ωB97M-V/SMD//B3LYP-D4 predicts that the aqueous cleavage of the Si-O bond of Si(OSiH3)2(CH3)-OSiH3 (a cluster model of a low-k organosilicate) by H2O2 (keeping its O-O bond) (extra explicit waters: 3, etchant: 1 M, mechanism: associative) (remark: this method missed its lab check) has an overall free-energy barrier ΔG‡ (25 °C, largest climb from the reactants or any earlier minimum) of 110.8 kJ/mol, a log10 of the reaction rate per bond in 1/s from the Eyring equation at 25 °C with 1 M etchant of -6.6 and a common logarithm of the per-bond second-order rate constant k$_{2}$ in L mol⁻¹ s⁻¹ (Eyring theory, 25 °C, infinite dilution) of -6.6.